First-principles data

| Crystal | Symmetry | Theory | Remark | Result |
|---|---|---|---|---|
| Cu₂RhSn | No. 123 | r2SCAN | - | worst-axis ρ0λ 13.0 ×10⁻¹⁶ Ω m² |
| ZrPd₁₂Cu₆ | No. 148 | r2SCAN | - | E_form -0.24 eV atom⁻¹ |
| CoNi₁₂Al₃ | No. 123 | r2SCAN | - | worst-axis ρ0λ 20.2 ×10⁻¹⁶ Ω m²; current spin polarization 34 % |
| TaPdCu4 | F-43m | r2SCAN | - | B0 201 GPa |
| Ta₂V₃C₄ | No. 12 | r2SCAN | - | real permittivity ε′ at 633 nm 1.0; imaginary part of the dielectric function at 633 nm 20 |
| Mn₂Ni₉Bi | No. 123 | r2SCAN | metallic, and in good metals electrons carry most of the heat | ratio of bulk modulus to shear modulus 2.17; speed of sound (longitudinal) 5.33 km/s; shear sound velocity 2.85 km/s; mean sound velocity vm 3.18 km/s; Debye temperature θD 413 K; lower limit of lattice thermal conductivity 1.2 W/mK |
| Y₆P₃TeS₂ | No. 12 | r2SCAN | - | B0 85 GPa |
| NbCr₄Sn | No. 216 | r2SCAN | - | Fermi-level density of states 0.55 per eV per atom |